formula & case & theory & remark & Bader charge on Zn [e] & combined Bader charge of the ligands [e] & Δz(Zn), outward positive [Å] & shortest Zn–surface bond length [Å] & N_b(Zn–surface), remaining \\
\hline
bare wurtzite ZnO(10-10) & top Zn atom (originally bonded to 3 O) carrying 2 Cl and 1 DME (the surface has 2 H on its O atoms; DME = 1,2-dimethoxyethane), 1.34 nm² cell & r²SCAN+rVV10 & a state may be metastable & 1.28 & -1.25 & 1.76 & 2.01 & 2 \\